DFT results

* amorphous InGaZnO4 of low density (5.24 g/cm³), O atom (bonded to 1 In and 3 Zn; 3.14 Å from the defect) at an O vacancy holding one H (charge +1; as H on metal; the missing O was bonded to 2 In and 2 Zn; nearest metals Zn at 1.7 Å, In at 2.3 Å, Zn at 2.4 Å, In at 2.8 Å and Zn at 4.3 Å): r²SCAN (remark: such values missed their lab check; a learned potential made the glass; includes a lasting rearrangement of the glass) ¹⁷O NMR quadrupolar coupling parameter C_Q 3.11 MHz, EFG tensor asymmetry 0.88
* amorphous SiO2 film surface with an areal OH density of 4.1/nm², reaction O-H* + Ru(EtCp)2 → O-Ru(EtCp)* + EtCpH (Ru(EtCp)2 = bis(ethylcyclopentadienyl)ruthenium) at a full inhibitor layer of (3-aminopropyl)triethoxysilane (bound by APTES + H* → SiC7H18NO2* + C2H6O; 1.4 per nm²), less one molecule per cell,, 1.45 nm² cell, gas at 10 Pa: transition-state theory on HSE06-D3(BJ)//r2SCAN+rVV10 (remark: not checked against measurements; one patch of a glass that a learned potential made; the slab has a lower form; with estimated vibrations) Arrhenius parameter Ea for the rate constant from the adsorbed state at 250 °C 2.57 eV, base-10 logarithm of the unimolecular rate constant from the adsorbed state in s⁻¹ at 250 °C -13.6, log10 of the reverse rate constant in s⁻¹ at 250 °C 4.6, Arrhenius activation energy for desorption of the gaseous product at 250 °C 1.30 eV, log10 of the rate coefficient for desorption of the gaseous product in s⁻¹ at 250 °C 5.2, lg(rf / s⁻¹) per site, reverse reaction excluded, T = 250 °C -17.0